With DFT-PBEsol, we obtain for the (110) surface of RhCo3 [P4/mmm] (7.2 Å film) a net magnetic moment of 1.49 μB/atom.
With revTPSS, we obtain for a neutral S vacancy (V_S) (next to 3 Cd and 1 Mg) in Mg₃Cd₃S₄Te₂ [No. 6] (24-atom simulation cell, with respect to the elemental phases) (remark: doubtful: it includes the strain energy of another functional's geometry) a formation energy of 2.74 eV.
Calculations on a neutral Nb vacancy (V_Nb) in Ba₃YNb₂O₉ [No. 164] (30-atom simulation cell) with DFT-PBEsol yield a density of states within about 0.4 eV of the Fermi level of 0.720 states/eV per atom.
Calculations on AuCu I with DFT (LDA) yield a density of states within about 0.4 eV of the Fermi level of 0.287 states/eV per atom.
Calculations on the CoVO₄(100) surface [No. 12] (11.0 Å thick film) with DFT (r2SCAN) yield an ionization energy of 8.21 eV.
Calculations on RbSnCl₃ [No. 11] with PBEsol+D3 (remark: doubtful) yield a hole mass (harmonic mean over directions) of 0.974 m_e.
With MEAM (force field), we obtain for Co₅Pd₃ [No. 160] an elastic constant C44 of 79.92 GPa, a Poisson's ratio (Hill average) of 0.336, a longitudinal speed of sound in a polycrystal of 5.768 km/s, a transverse speed of sound in a polycrystal of 2.865 km/s and an elastic Debye temperature of 411.0 K.
With optB88-vdW, we obtain for Pd₄CuSn [No. 12] a density of states within about 0.4 eV of the Fermi level of 0.457 states/eV per atom.
With hybrid DFT (HSE06), we obtain for Sc2BiSbO8 [Immm] a shear modulus (Hill average) of 91.65 GPa, a Young's modulus (Hill average) of 235.6 GPa, an energy of mixing from ScBiO4 and ScSbO4 in the Cmmm structure of 1.687 meV/atom, a Poisson's ratio (Hill average) of 0.285, a longitudinal speed of sound in a polycrystal of 7.014 km/s and a transverse speed of sound in a polycrystal of 3.845 km/s.
Calculations on the RhSn(101̄0) surface [No. 194] (10.1 Å thick film) with hybrid DFT (HSE06) (remark: doubtful) yield a work function of 4.17 eV.
With r²SCAN+SOC, we obtain for Ga incorporated on the Sn sublattice (Ga_Sn) in Cu₂Sn [No. 129] (site fraction 1/8) a substitution energy of 0.09 eV.
Calculations on a neutral Te vacancy (V_Te) in SbTeBr [No. 12] (36-atom simulation cell) with RS-DDH+SOC yield a theoretical widest gap near the Fermi level of 1.203 eV and a theoretical gap between filled and empty levels of 1.203 eV.